amorphous InGaZnO4 (cooled at 3 K/ps), Zn atom (bonded to 5 O at 1.95 to 2.38 Å), defect-free, quenched sample 2; r²SCAN with semicore states (remark: such values missed their lab check; a learned potential made the glass); quadrupole coupling C_Q of ⁶⁷Zn: -27.7 MHz